Computed values

crystal, space group, system, method, remark, E_surf [J/m2]
TiSiS(001), No. 129, -, DFT (r2SCAN), -, 0.37
LiYTe2(0001), No. 164, another cut of the same face, DFT (r2SCAN), may be polar, 0.80